DFT results

- Be2ReO(OH)N2 (No. 31): HSE calculated E_gap 1.77 eV
- PbSnTe2 (No. 166): HSE calculated E_gap 0.66 eV
- BiSbO3 (No. 62): G0W0 with spin-orbit coupling calculated E_gap 3.65 eV
- zincblende MgS: r2SCANh calculated E_gap 4.73 eV
- KPbCl3 (No. 62): HSE calculated E_gap 3.63 eV
- Hf2Ta2Ni4ZnSn3 (No. 111): HSE calculated E_gap 0.40 eV
- LaPaO4 (No. 227): HSE calculated E_gap 4.62 eV
- Cd6SnSe8 (F-43m): HSE calculated E_gap 0.91 eV